r2SCAN run on sphalerite-type AlN with Be and Si occupying 8.33% and 8.33% of the cation sublattice, respectively, fully relaxed Al40Be4Si4N48 supercell, one special quasi-random structure (remark: not checked against measurements) finished: energy relative to the wurtzite phase = 18.5 meV per formula unit
r2SCAN run on B substituting for Si at the Σ3 (111)[1-10] symmetric tilt grain boundary in diamond-cubic Si, substituting on the most open Si site, charge 0, one solute atom per 1.16 nm² (remark: not checked against measurements; a carrier is delocalized, so it depends on the cell's size) finished: segregation energy from a substitutional site in bulk Si (negative if bound) = 0.03 eV
rev-vdW-DF2 run on OH-terminated α-cristobalite SiO2(101) with 4.9 single Si-OH groups per nm², band of the symmetric N-H stretch of NH2 bonded to Hf (one mode per cell) at the reacting site after the step O-HfBr3* + NH3 → O-HfBr2(NH2)* + HBr (earlier: HfBr4 binds at O-H and loses Br as HBr), cell area 1.6 nm² (remark: not checked against measurements; the product may have lower forms) finished: infrared intensity (per cell, field normal to the surface) = 0.8 km/mol
ωB97M-V//r²SCAN+rVV10 run on clean diamond(001)-(2×1) surface, neutral Si atom on C's site, 1.01 nm² surface cell (remark: r2SCAN+rVV10 missed its lab check; a structure isn't fully relaxed; its electronic state is in doubt) finished: segregation energy from the ninth atomic layer to the fourth atomic layer (under a dimer row) (negative if favourable) = 1.48 eV